Pt2CoRuSi4 (space group Pm) | DFT (PBE) | formation energy: -0.63 eV/atom
rhombohedral MgHgCu3S5 (space group R3m) | DFT (PBEsol) | formation energy: -0.38 eV/atom
cubic BeBi3PS4 (space group P-43m) | PET-OMat-S (machine-learned potential) | formation energy: -0.19 eV/atom
trigonal Sr3CdNb2O9 (space group P-3m1) | DFT-LDA (remark: doubtful: it includes the strain energy of another functional's geometry) | formation energy: -3.09 eV/atom
orthorhombic Pd4PbSi (space group Pmmn) | AM05 (remark: doubtful: it includes the strain energy of another functional's geometry) | formation energy: -0.38 eV/atom
monoclinic TiSiCO6 (space group P2) | SevenNet-0+D3(BJ) (machine-learned potential) | formation energy: -2.24 eV/atom
Sn3SiSe8 (space group P-3m1) | MACE-MPA-0+D3(BJ) (machine-learned potential) | formation energy: -0.37 eV/atom
monoclinic MgCd5Se5Te (space group Cm) | DFT (PBEsol) | formation energy: -0.63 eV/atom
YNbN2Br2, sheet | MACE-MPA-0 (machine-learned potential) | formation energy: -1.36 eV/atom
tetragonal GaInY2N4 (space group P4/mmm) | PET-MAD-S 1.6 (machine-learned potential) | formation energy: -0.91 eV/atom
orthorhombic NaHg3O2 (space group Pmma) | PBE+D3(BJ) | formation energy: -0.30 eV/atom
tetragonal La2Mn3AuSi4 (space group P-4m2) | SevenNet-0 (machine-learned potential) | formation energy: -0.56 eV/atom
orthorhombic HfZrTi2O8 (space group C222) | DFT (PBEsol) | formation energy: -3.32 eV/atom
rhombohedral CoNiAl3 (space group R3m) | PET-OMat-S (machine-learned potential) | formation energy: -0.07 eV/atom
CuH4NiO4 (space group P-1) | DFT-LDA (remark: doubtful: it includes the strain energy of another functional's geometry) | formation energy: -0.98 eV/atom
tetragonal HfSn3S8 (space group I-42m) | PET-OMat-S (machine-learned potential) | formation energy: -0.49 eV/atom